DFT results

compound	system	theory	remark	isotropic ²⁷Al HFCC [MHz]	axial part b of the aluminum-27 hyperfine interaction (A∥ = A$_{iso}$ + 2b) [MHz]
w-AlN	substitutional C impurity at the N site neighboring a substitutional Zn impurity at the Al site, charge -1, spin 1/2, about C3v symmetry, nucleus: Al with 4 N at 1.89 to 1.93 Å, 2.86 Å from the atom with the most spin	DD-PBE0 on HSE06 geometries	the isotropic part lacks core polarization	-1.94	0.47
alpha-Al$_2$O$_3$	interstitial Pt, charge +1, spin 1/2, about C1 symmetry, nucleus: Al with 6 O at 1.84 to 2.01 Å, 4.0 Å from the atom with the most spin	PBEsol on HSE06 geometries	the isotropic part lacks core polarization	17.0	1.57